First-principles data

With rSCAN, we obtain for Ba$_{2}$O$_{9}$SrW$_{2}$ (space group No. 166) a computed E$_{gap}$ of 3.12 eV. With hybrid DFT (HSE06), we obtain for Al$_{2}$CoNi (space group No. 8) (remark: doubtful: it includes the strain energy of another functional's geometry) an E$_{form}$ of -0.41 eV/atom. Calculations on CuPd$_{2}$Sn (space group No. 139) ((010) biaxial strain, ε = -4.5%) with DFT (PBEsol) yield a wavenumber of the lowest-lying optical phonon at the Brillouin zone centre (negative if imaginary) of 105.3 cm^-1. With SevenNet-0 (machine-learned potential), we obtain for Fe2InGe (space group Fm-3m) (remark: not the ground state) a C11 of 129.5 GPa, a C12 of 103.4 GPa and a C44 of -61.56 GPa.